Simulation summary

1. rhombohedral Hf5 P2 Te4 (space group R-3m): r²SCAN+rVV10 ε_2 at 3 eV excluding the intraband (Drude) term 14, ε_2 at 5 eV excluding the intraband (Drude) term 8.5
2. trigonal potassium germanium fluoride (space group P-3m1): DFT-r2SCAN slope of E_g versus pressure 89.9 meV/GPa, calculated derivative of the band gap with respect to ln V -3.03 eV, calculated direct-gap volume deformation potential a_V -2.91 eV, bulk modulus −V(∂P/∂V) 33.7 GPa
3. tetragonal Ag4 In4 Sr1 (space group I4/m): DFT-r2SCAN CIELAB lightness 89, a* -2, CIELAB b* -1, C* value in CIELAB color space 2
4. tetragonal Cu1 K4 Na1 O2 Se1 (space group P4/mmm): r²SCAN+rVV10 m_e* (DOS) 0.62 mₑ, effective DOS N_c (T = 300 K) 1.2e+19 cm^-3, energy difference between the first and second conduction bands 1.47 eV, hole effective mass 5.7 mₑ, hole DOS effective mass 10 mₑ, effective density of states in the valence band at 300 K 8.1e+20 cm^-3